Simulation summary

Crystal	Symmetry	Method	Result
CaScRh4	F-43m	r2SCAN	shortest Rh–Rh distance 2.61 Å; shortest Sc–Rh bond length 3.06 Å; shortest Ca–Rh bond length 3.07 Å
LaRhGa3	Cmcm	r2SCAN	shortest Rh–Ga bond length 2.46 Å; shortest La–Ga bond length 3.12 Å
CaLaY2	R3m	r2SCAN	shortest La–Y bond length 3.65 Å; shortest Ca–Ca distance 3.72 Å
RaSc2F8	C2/m	r2SCAN	shortest Sc–F bond length 2.11 Å; shortest Ra–F bond length 2.78 Å
L12 AgAu3	Pm-3m	r2SCAN	shortest Ag–Au bond length 2.91 Å
Ni5Pd2	Ibam	r2SCAN	shortest Ni–Ni distance 2.35 Å; shortest Ni–Pd bond length 2.53 Å
Mg5In8Sn	I-4	r2SCAN	shortest Mg–In bond length 2.89 Å; shortest In–In distance 3.07 Å; shortest In–Sn bond length 3.14 Å
KHg2	Imma	r2SCAN	shortest Hg–Hg distance 3.06 Å; shortest K–Hg bond length 3.57 Å
Y5Rh4Ge10	P4/mbm	r2SCAN	shortest Rh–Ge bond length 2.43 Å; shortest Ge–Ge distance 2.46 Å; shortest Y–Ge bond length 2.92 Å
Mg6RhPt	I4/mmm	r2SCAN	shortest Mg–Pt bond length 2.69 Å; shortest Mg–Rh bond length 2.69 Å; shortest Mg–Mg distance 3.02 Å
Au5In2	C2/c	r2SCAN	shortest Au–In bond length 2.83 Å
CaLa2Sc2In5	P4/mbm	r2SCAN	shortest Sc–In bond length 2.94 Å; shortest La–Sc bond length 3.06 Å; shortest Ca–In bond length 3.30 Å